Computed values

| compound | space group | functional | bulk modulus B [GPa] | lab value |
|---|---|---|---|---|
| PbGeO4 | Pmn21 | SevenNet-0+D3(BJ) (machine-learned potential) | 152 | - |
| NaPb3 | Pm-3m | PBEsol | 39 | - |
| ordered Sn0.25Si0.25Ge0.5 | P-4m2 | MACE-MPA-0 (machine-learned potential) | 57 | - |
| Li2KAsO4 | I-42m | PBEsol | 57 | - |
| gold | - | LDA | 193 | bulk modulus 165 GPa |
| Ge2Y2Te5 | P-3m1 | LDA | 37 | - |
| zinc-blende GaSb | F-43m | PBE | 46 | bulk modulus 56 GPa (zincblende) |
| Sc5AlN6 | C2/m | PET-OMAD-S+D3(BJ) (machine-learned potential) | 220 | - |
| 2H-indium arsenide | - | GFN1-xTB (tight binding) | 53 | InAs (phase not stated): bulk modulus 57.9 GPa (293 K, from single-crystal elastic constants) |
| Al3Sc2YN6 | P3m1 | PET-OMAD-S (machine-learned potential) | 211 | - |
| ordered Sn0.5Si0.5O2 | C2 | MACE-MPA-0 (machine-learned potential) | 35 | - |
| Ga8P3As3Sb2 | Pm | PET-MAD-S 1.6 (machine-learned potential) | 64 | - |
| Ba2Hf7Se16 | R-3 | SevenNet-l3i5+D3(BJ) (machine-learned potential) | 62 | - |
| Sn2Mn3V3 | Pm | MACE-MPA-0 (machine-learned potential) | 97 | - |
| Ga2InScO6 | P-3m1 | MACE-MPA-0+D3(BJ) (machine-learned potential) | 173 | - |
| GaSc2YN4 | I4/mmm | PBEsol | 195 | - |